DFT results

1. InAl2B [C2/m]: HSE06 density of states within about 0.4 eV of the Fermi level 0.223 states/eV per atom